Crystal  Symmetry  Functional  Remark  m_e* [m_0]
Rb2K2OBr2  I4/mmm, No. 139  MVS  -  0.43
InAl2Se3  C2/m, No. 12  r2SCAN+D3(BJ)  doubtful  0.32
BaCrO4 (barium chromate)  I41/amd, No. 141  PBEsol  -  1.29
W2Te3S  Cm  LDA  -  0.50